First-principles data

We ran PBEsol+SOC on Sc4Ti2MgZnN2 (I4/mmm) and found that its density of states within about 0.2 eV of the Fermi energy is 0.604 states/eV per atom.
We ran MS1 on SnSi$_{9}$ (#82) and found that its hole effective mass (harmonic mean over directions) is 0.255 m_0.
When Ga$_{2}$AlBP$_{4}$ (#156) ((10-10) biaxial strain, ε = -1.5%) is calculated with DFT (r2SCAN) (remark: without LO-TO splitting), the highest-frequency Γ mode without LO–TO splitting is 714 cm⁻¹.
When BaSm2O3 (P-3m1) is calculated with DFT-LDA, the net magnetic moment μ is 1.90 Bohr magnetons per atom.
When AlBP$_{2}$ (#115) ((001) biaxial strain, ε = -1%) is calculated with DFT (PBEsol) (remark: without LO-TO splitting), the highest-frequency Γ mode without LO–TO splitting is 675 cm⁻¹.
When Zn2Ga2O5 (R3m) is calculated with SCAN (remark: doubtful: it includes the strain energy of another functional's geometry), the heat of formation is -1.86 eV atom⁻¹.
We ran DFT (PBEsol) on BaAu2P4 (Fddd) and found that its heat of formation is -0.49 eV atom⁻¹.
We ran DFT (PBEsol) on CaCdGe (#129) (remark: without LO-TO splitting) and found that its highest-frequency Γ mode without LO–TO splitting is 186 cm⁻¹.
We ran hybrid DFT (HSE06) on CsTlTaSI$_{5}$ (#44) and found that its maximum zone-centre phonon frequency ω$_{max}$ of the modelled cell is 500.0 cm⁻¹.
When Ga4Al3N3Sb4 (R3m) is calculated with DFT (PBEsol), the second-order elastic constant C$_{44}$ is 13.12 GPa, the polycrystalline Poisson's ratio ν (Hill average) is 0.397, the longitudinal wave velocity of the polycrystalline aggregate is 3.760 km/s, the polycrystalline transverse sound velocity is 1.551 km/s and the θ$_{D}$ from the mean sound velocity is 192.7 K.
We ran DFT (r2SCAN) on Hf3ZrCN3 (Pm-3m) (+1.6% biaxial strain in the (110) plane, other dimensions held) and found that its lowest zone-center optical phonon frequency (negative if imaginary) is 141.6 cm⁻¹.
When PH$_{2}$F$_{3}$ (#63) is calculated with HSE06+D3, the computed VBM–CBM gap is 8.50 eV.
When RuPt (#187) is calculated with LAK, the computed VBM–CBM gap is 0.00 eV.
We ran DFT (r2SCAN) on Cd2Sb2O7 (C2/m) and found that its lowest zone-center optical phonon frequency (negative if imaginary) is 72.20 cm⁻¹, its one-third of the trace of the high-frequency dielectric tensor is 3.732 and its isotropically averaged refractive index n(λ → ∞) is 1.932.
When Cd$_{4}$MgSe$_{5}$ (#166) (fixed Ca$_{4}$MgSe$_{5}$ cell) is calculated with hybrid DFT (HSE06), the computed E$_{g}$ (direct) is 0.890 eV.
When NbSi (#63) is calculated with DFT (r2SCAN), the density of states within about 0.2 eV of the Fermi energy is 0.508 states/eV per atom, the average band velocity magnitude at E$_{F}$ is 5.484 10⁵ m/s, the direction-averaged ω$_{p}$ is 5.518 eV and the product of resistivity and electron mean free path, averaged over directions is 10.04 10⁻¹⁶ Ω m².
We ran HISS on PbZn2SeTe2 (P3m1) and found that its computed VBM–CBM gap is 0.00 eV.
When NaMoCl$_{6}$ (#148) (+3% [0001] uniaxial strain, lateral dimensions fixed) is calculated with OFR2, the net magnetic moment μ is 0.12 Bohr magnetons per atom.
When Mg$_{2}$GaSi (#38) is calculated with DFT (r2SCAN), the heat of formation is -0.12 eV atom⁻¹.
We ran r2SCAN+rVV10 on Sn$_{2}$GePb$_{9}$ (#156) and found that its volume is 38.2 Å3/atom.
When Zn3HgS3Se (Amm2) is calculated with r2SCAN+SOC, the heat of formation is -0.76 eV atom⁻¹.
When VRu2Zn (P4/mmm) is calculated with hybrid DFT (HSE06) (remark: without LO-TO splitting), the highest-frequency Γ mode without LO–TO splitting is 299 cm⁻¹.
When In$_{3}$Al$_{2}$NSb$_{4}$ (#160) is calculated with DFT (r2SCAN), the density of states within about 0.2 eV of the Fermi energy is 0.133 states/eV per atom.
When LuIn$_{2}$Al (#123) is calculated with DFT (PBEsol), the lowest zone-center optical phonon frequency (negative if imaginary) is 95.42 cm⁻¹, the phonon contribution to the basal-plane electrical resistivity at 300 K is 10.76 micro-ohm cm, the phonon-limited resistivity along the c axis at 300 K is 12.61 micro-ohm cm, the λ is 0.421 and the electronic MFP λ$_{e}$ (T = 300 K) is 10.68 nm.
When Na2Te5 (C2/m) is calculated with DFT (PBEsol), the volume is 32.3 Å3/atom.
When Ge$_{2}$ZrTiO$_{8}$ (#35) is calculated with DFT (r2SCAN), the computed VBM–CBM gap is 2.25 eV.
We ran hybrid DFT (HSE06) on BaSbO$_{3}$ (#146) and found that its volume is 17.1 Å3/atom.
When Be$_{2}$SnPbSb$_{4}$ (#82) is calculated with rev-vdW-DF2, the density of states within about 0.4 eV of the Fermi energy is 0.145 states/eV per atom.
When Al$_{5}$P$_{2}$As$_{3}$ (#8) (pressurized to 6 GPa) is calculated with DFT (PBEsol) (remark: without LO-TO splitting), the highest-frequency Γ mode without LO–TO splitting is 461 cm⁻¹.
We ran DFT (r2SCAN) on Ga5As4Sb (Cm) and found that its unit-cell edge length a is 13.50 Å, its lattice parameter b is 4.078 Å, its cell length c is 9.974 Å, its density ρ is 5.353 g/cm^3, its avg. NN distance r$_{NN}$ is 2.470 Å and its cell angle beta (conventional cell) is 119.6 °.
We ran r2SCAN+D3(BJ) on Ba$_{3}$MoO$_{6}$ (#12) and found that its volume is 16.7 Å3/atom.
We ran HISS on ZnScS$_{2}$ (#166) and found that its second-order elastic constant C$_{13}$ is 18.96 GPa, its second-order elastic constant C$_{33}$ is 165.7 GPa, its second-order elastic constant C$_{44}$ is 28.52 GPa, its polycrystalline Poisson's ratio ν (Hill average) is 0.238, its longitudinal wave velocity of the polycrystalline aggregate is 5.447 km/s and its polycrystalline transverse sound velocity is 3.194 km/s.